Calculated properties

a Σ5(310) grain boundary in Cu with C in hole 2
functional: r2SCAN
excess volume ΔV/A: 0.431 angstrom
grain boundary specific resistivity: 0.616 fΩ m²

a Σ19(331) grain boundary in Cu with its roomy atom taken out
functional: r2SCAN
excess volume ΔV/A: 0.274 angstrom
grain boundary specific resistivity: 0.207 fΩ m²

a Σ5(210) grain boundary in Ir with C in hole 1
functional: r2SCAN
excess volume ΔV/A: 0.614 angstrom
grain boundary specific resistivity: 1.021 fΩ m²

Σ3(112) cobalt grain boundary with nitrogen segregated to interstitial site 1
functional: r2SCAN
excess volume ΔV/A: 0.398 angstrom
grain boundary specific resistivity: 1.013 fΩ m²

a Σ3(112) grain boundary in Ir with O in hole 1
functional: r2SCAN
excess volume ΔV/A: 0.594 angstrom
grain boundary specific resistivity: 0.662 fΩ m²

a Σ11(332) grain boundary in W with Si in hole 2 and O in hole 3
functional: r2SCAN
excess volume ΔV/A: 1.01 angstrom
grain boundary specific resistivity: 1.434 fΩ m²

Ru (11-23) GB + 2 C (interstitial, sites 1 and 2)
functional: r2SCAN
excess volume ΔV/A: 0.558 angstrom
grain boundary specific resistivity: 0.675 fΩ m²

Σ5(310) Cu grain boundary with C at interstitial sites 1 and 3 and O at the tight substitutional site
functional: r2SCAN
excess volume ΔV/A: 1.32 angstrom
grain boundary specific resistivity: 1.235 fΩ m²

Cu Σ17(410) GB with a loose-site vacancy and a tight-site S substitution
functional: r2SCAN
excess volume ΔV/A: 1.33 angstrom
grain boundary specific resistivity: 0.739 fΩ m²

a (11-23) grain boundary in Ru with S in hole 1 and O in hole 2
functional: r2SCAN
excess volume ΔV/A: 0.832 angstrom
grain boundary specific resistivity: 0.852 fΩ m²

O-doped Ru (10-12) GB (substitutional, loose site)
functional: r2SCAN
excess volume ΔV/A: 1.02 angstrom
grain boundary specific resistivity: 0.764 fΩ m²

Mo Σ19(116) GB with interstitial P (site 1) and O (site 2) plus substitutional O (compressed site)
functional: r2SCAN
excess volume ΔV/A: 1.15 angstrom
grain boundary specific resistivity: 1.415 fΩ m²

Ru (10-14) GB + 2 N (interstitial, sites 1 and 3)
functional: r2SCAN
excess volume ΔV/A: 0.474 angstrom
grain boundary specific resistivity: 0.746 fΩ m²

Σ3(111) grain boundary in Mo with S for its roomy atom and C for its tight atom
functional: r2SCAN
excess volume ΔV/A: 1.15 angstrom
grain boundary specific resistivity: 1.645 fΩ m²

Σ3(112) iridium grain boundary with silicon segregated to interstitial site 1
functional: r2SCAN
excess volume ΔV/A: 0.842 angstrom
grain boundary specific resistivity: 0.642 fΩ m²

Σ3 (111) twin boundary in rhodium with chlorine replacing the host atoms at one spacious site and one crowded site per 3 boundary unit cells
functional: r2SCAN
excess volume ΔV/A: 5.84 angstrom
grain boundary specific resistivity: 168.548 fΩ m²

Σ3(112) tungsten grain boundary with chlorine segregated to interstitial site 1
functional: r2SCAN
excess volume ΔV/A: 1.42 angstrom
grain boundary specific resistivity: 2.218 fΩ m²

O-doped Cu Σ17(530) grain boundary (interstitial site 3)
functional: r2SCAN
excess volume ΔV/A: 0.439 angstrom
grain boundary specific resistivity: 0.465 fΩ m²

Σ11(113) GB in Mo with interstitial O at site 1
functional: r2SCAN
excess volume ΔV/A: 0.383 angstrom
grain boundary specific resistivity: 0.984 fΩ m²

Σ = 3 (111) boundary in iridium with one P_Ir per 2× cell at the site of large free volume
functional: r2SCAN
excess volume ΔV/A: 1.14 angstrom
grain boundary specific resistivity: 0.636 fΩ m²

Σ19(116) molybdenum grain boundary containing an interstitial sulfur impurity at site 2
functional: r2SCAN
excess volume ΔV/A: 0.612 angstrom
grain boundary specific resistivity: 1.172 fΩ m²

a Σ7(123) grain boundary in W with C in hole 1
functional: r2SCAN
excess volume ΔV/A: 0.432 angstrom
grain boundary specific resistivity: 1.700 fΩ m²

B-segregated Σ5(310) boundary in Ir (interstitial position 1)
functional: r2SCAN
excess volume ΔV/A: 0.575 angstrom
grain boundary specific resistivity: 0.762 fΩ m²

P-segregated Σ5(210) boundary in Co (interstitial position 1)
functional: r2SCAN
excess volume ΔV/A: 0.734 angstrom
grain boundary specific resistivity: 1.116 fΩ m²